[DFT-r2SCAN] GaN, defect pair of a phosphorus substitutional on nitrogen and the gallium vacancy (P_N–V_Ga), charge -3, Cs symmetry, local vibrational mode: the highest of 3, in a phonon gap: proportion of the vibrational mode's kinetic energy localised on the phosphorus of the defect = 0.72, mode KE fraction on one Ga (2.23 Å from defect P) = 0.12, mode KE fraction on one Ga (2.25 Å from defect P) = 0.09, tilt of the defect P atom's oscillation direction away from the c-axis = 34 degrees
[DFT-r2SCAN] InP, defect pair of a magnesium substitutional on indium and a silicon substitutional on indium (Mg_In–Si_In), charge 0, Cs symmetry, local vibrational mode: the 7th highest of 12 found about its light atoms, mostly of atoms other than the defect's Si and Mg, in a phonon gap (remark: further local modes may be missing): mode KE fraction on one P at 2.32 Å from defect Si (lower of 2 values) = 0.07, proportion of the vibrational mode's kinetic energy localised on the magnesium of the defect = 0.05
[DFT-r2SCAN] Ge, defect pair of substitutional aluminum and fluorine at an interstitial site (Al_Ge–F_i), at the measured lattice, charge 0, C1 but nearly Cs symmetry, local vibrational mode: the 3rd highest of 4, an asymmetric Ge-Al-Ge stretch (remark: the cell may be too small): proportion of the vibrational mode's kinetic energy localised on the aluminum of the defect = 0.77, higher of the kinetic energy distribution (KED) fractions for the 2 germanium atoms 2.41 Å from the defect's aluminum = 0.12, mode KE fraction on one Ge at 2.41 Å from defect Al (lower of 2 values) = 0.11, vibration angle of the defect's Al atom from a ⟨110⟩ direction = 2 degrees